DFT results

Compound, Symmetry, Case, Method, Remark, Minimum first-shell distance around Ge [Å], Longest Ge bond length in the first coordination shell [Å]
GeSi2O6, "C222, orthorhombic", at p = 8 GPa, DFT (PBE), doubtful, 1.724, 1.724